Calculated properties

We ran DD-PBE0 on HSE06 geometries on Li on Al's site next to a vacancy of N in wurtzite AlN in P63mc (charge -2, spin 1/2, about Cs symmetry, nucleus: Al with 3 N at 1.92 to 1.96 Å, 2.99 Å from the atom with the most spin, mean of 2 alike) (remark: the sign means little, as η is near 1) and found that its ²⁷Al CQ is -4.87 MHz.
We ran r²SCAN on HSE06 geometries on a nearest-neighbor Hf_Al–V_Al pair in α-Al₂O₃ in R3̄c, no. 167 (charge -3, spin 1/2, about C1 symmetry, nucleus: Al with 6 O at 1.86 to 1.95 Å, part of the defect, 3.58 Å from the atom with the most spin) (remark: the sign means little, as η is near 1) and found that its ²⁷Al CQ is 4.84 MHz.